At the r²SCAN level, the 99Ru Mössbauer parameters of intermetallic V4MoRu3 [#47] shows a mean isomer shift against Ru metal of 0.09 mm/s. At the r²SCAN level, the 99Ru Mössbauer parameters of intermetallic Ti5TaRu4 [#123] shows a mean isomer shift against Ru metal of 0.04 mm/s. At the r²SCAN level, the 99Ru Mössbauer parameters of intermetallic Ru2Ir3 [#11] shows a mean isomer shift against Ru metal of -0.12 mm/s. At the r²SCAN level, the 99Ru Mössbauer parameters of lanthanum ruthenium telluride (La6Ru3Te) [#11] shows a mean isomer shift against Ru metal of 0.38 mm/s. According to r²SCAN, the 99Ru Mössbauer spectrum of V2Ru3Ge [Cmmm] has a mean isomer shift against Ru metal of -0.21 mm/s. At the r²SCAN level, the 99Ru Mössbauer spectrum of Cr2Ru3Ir3 [Pm] shows a mean isomer shift against Ru metal of -0.04 mm/s. According to r²SCAN, the 99Ru Mössbauer parameters of intermetallic Sc6CrRu5 [#65] has a mean isomer shift against Ru metal of -0.09 mm/s. According to r²SCAN, the 99Ru Mössbauer parameters of intermetallic Ti5Ru4Pd [#123] has a mean isomer shift against Ru metal of 0.03 mm/s.